First-principles data

| Crystal | Symmetry | Functional | Hole mass (harmonic mean over directions) [m_e] |
|---|---|---|---|
| Y2STeH2 | P-3m1 | WC | 0.362 |